Compound & Symmetry & System & Theory & Remark & Result \\
\hline
MnSb2Se4 & C2/m, monoclinic & nonmagnetic calculation & DFT (LDA) & - & electronic density of states near the Fermi level (within about 0.4 eV) 1.123 states/eV per atom \\
Bi2Se2ICl & Pmn21 & - & MACE-MPA-0+D3(BJ) (machine-learned potential) & doubtful: it relaxed to a cell whose proportions differ from the given one's by over 8%; without LO-TO splitting & highest phonon wavenumber at q = 0 (without LO–TO splitting) 189 cm⁻¹ \\